{"compound": "CuNi2O4", "space_group": "Fd-3m", "method": "GGA-PBEsol", "largest local magnetic moment (spin contribution) [μ_B]": 0.277}
{"compound": "antifluorite lithium sulphide", "method": "HSE06@PBE", "calculated band gap Eg [eV]": 4.32}
{"compound": "WGeSi", "system": "slab model of the (110) surface, about 9 Å thick, with Ta for the outermost Ge", "method": "DFT-LDA", "remark": "doubtful: the k-mesh, or the interpolation on it, may be too coarse", "DOS within ~0.2 eV of EF [states/eV per atom]": 0.618}
{"compound": "HfTa2C3", "space_group": "P-3m1", "system": "neutral C vacancy (next to 6 Ta), 24-atom cell", "method": "GGA-PBEsol", "average outward displacement of the defect's nearest neighbors [angstrom]": 0.048, "largest host-atom relaxation distance [angstrom]": 0.049}
{"compound": "ScIn5Y2N8", "space_group": "Pm", "method": "PET-OMat-S (machine-learned potential)", "atomic volume [Å³/atom]": 13.3}
{"compound": "triclinic Al3Ga3As5Sb", "space_group": "P1", "method": "r²SCAN", "lattice parameter along the a axis [angstrom]": 4.073, "b [angstrom]": 7.048, "c lattice constant [angstrom]": 10.77}
{"compound": "monoclinic Ag5Li2", "space_group": "C2/m", "system": "(100) face, 9.6 Å film", "method": "GGA-PBE", "work function [eV]": 3.79}
{"compound": "monoclinic Sn2Si3C2Ge3", "space_group": "Cm", "system": "gallium substituting for tin (3-fold site), 1 in 6", "method": "r²SCAN", "DOS within ~0.4 eV of EF [states/eV per atom]": 0.120}
{"compound": "GeSb2Se4", "space_group": "R3m", "method": "rVV10", "ΔHf [eV/atom]": -0.25}
{"compound": "monoclinic W3Ge2Si4", "space_group": "C2/m", "system": "(110) face, 7.6 Å film", "method": "DFT-LDA", "DOS within ~0.2 eV of EF [states/eV per atom]": 0.471}
{"compound": "CsInI2", "space_group": "P-3m1", "system": "(10-10) surface, 17.9 Å film", "method": "r²SCAN", "E_vac − E_VBM [eV]": 5.36}
{"compound": "Zn6SSe5", "space_group": "P3m1", "system": "neutral Zn interstitial, 48-atom cell", "method": "PBE+D3(BJ)", "calculated energy separation between the highest filled and lowest empty states [eV]": 0.000}